Calculated properties

formula & symmetry & case & functional & work function [eV] \\
\hline
ScCu4P2 & R-3m & (11-20) surface, 5.9 Å film & HSEsol & 4.6 \\
Ni2Co3Fe2(11-20) slab & No. 160 & 3.7 Å thick film & GGA-PBEsol & 4.4 \\